formula	functional	remark	thermochemical threshold energy at 0 K [eV]
dissociative attachment process e + TiI3 → I⁻ + TiI2 in the gas phase	PBE0-D3(BJ)//ωB97X-D3(BJ)	not checked against measurements	-0.06
electron-induced cleavage of a free BH3(NH3) molecule into neutral BH3, the NH3⁺ fragment ion and 2 outgoing electrons	B2GP-PLYP-D3(BJ)//ωB97X-D3(BJ)	not checked against measurements	11.14
gas-phase dissociative electron attachment e⁻ + ZnEt(NH2) → Zn(NH2)⁻ + C2H5	r2SCAN-D4//ωB97X-D3(BJ)	not checked against measurements	1.61
gas-phase dissociative electron attachment e⁻ + Ga(allyl)Me → Ga(allyl)⁻ (rearranged) + CH3	B2GP-PLYP-D3(BJ)//ωB97X-D3(BJ)	not checked against measurements	1.16